Crystal, Functional, Remark, Result
"Er₃Si₅ on a Si (100) substrate, with segregated B", r2SCAN with HSE06 band edges, this method failed its lab check; 4f levels left out, n-type Schottky barrier height 0.14 eV; p-type Schottky barrier height 0.98 eV
RhBi on AlGaN2(000-1), r2SCAN with HSE06 band edges, this method failed its lab check, n-type Schottky barrier height 3.00 eV; p-type Schottky barrier height 1.18 eV
amorphous Hf2Y2O7 on AlGaAs2, dielectric-dependent PBE0, a learned potential made the glass; this method failed its lab check, calculated Eg of the dielectric 6.184 eV
a-Nb₀.₈Zr₀.₂O₂.₄/WSe₂ monolayer interface, dielectric-dependent PBE0, a learned potential made the glass; this method failed its lab check, calculated Eg of the dielectric 5.119 eV
Rh (001)/paratellurite-type TeO₂ (100) interface, r2SCAN+rVV10 with HSE06 band edges, -, n-type Schottky barrier height 2.15 eV
film of cubic ScAl₃ (100) on tetragonal Mg₂NF (001), r2SCAN+rVV10, this method failed a lab check: work of separation, work of separation 1.95 J m-2
two-layer Pd₅AlI₂, r2SCAN+rVV10, -, work of separation 0.391 J m-2; tangential stiffness 29.5 GPa/nm; vdW gap between facing atomic planes 2.708 Å
phosphorene monolayer/CuZn (110) interface, r2SCAN+rVV10 with HSE06 band edges, "this method failed a lab check: a barrier's change between two contacts, against spectra", n-type Schottky barrier height 0.491 eV; p-type Schottky barrier height 1.026 eV